At the v2-sregTM level, the (112̄0) surface plane of VTiC (R3m) (film 6.0 angstroms in thickness) shows an electronic density of states near the Fermi level (within about 0.2 eV) of 0.784 states/eV per atom. According to r²SCAN, a K-for-Cs substitution in TcCsCl₆ (R3̄m) (1-in-4 replacement) (remark: doubtful: the average over energy may be far from the value at the Fermi level itself, and can even change the other way) has an electronic density of states near the Fermi level (within about 0.4 eV) of 0.898 states/eV per atom. According to HSE, a neutral Cu antisite on the Ir site (next to 12 Ir) in CuIr₃ (P4/mmm) (supercell size: 32 atoms) has an electronic density of states near the Fermi level (within about 0.4 eV) of 0.628 states/eV per atom. At the GGA-PBEsol level, the (100) surface of WFe2Ni (I-4m2) (5.4 Å film) shows a net spin moment of 0.84 μ_B/atom. According to MS1, a Bi-for-Se substitution (site 3 of 4) in Ga₇InSe₄S₄ (Pm) (1-in-8 replacement) (remark: doubtful: it includes the strain energy of another functional's geometry) has a substitutional energy of 2.32 eV. According to r²SCAN, a (10-10) film of AlSiO₃ (thickness ≈ 8 Å, indices referred to the ordered cell, Te substituted for the outermost O) has an ionization energy of 3.72 eV. According to HSE06+D3(BJ), a neutral Nb antisite on the Te site (site 2 of 3) in NbHfSeTe₃ (Pm) (supercell size: 24 atoms) has an electronic density of states near the Fermi level (within about 0.4 eV) of 0.325 states/eV per atom. According to PET-OMat-S (machine-learned potential), AlGa₂NiRu₂Ti₃ (Amm2) has a formation enthalpy of -0.55 eV atom⁻¹.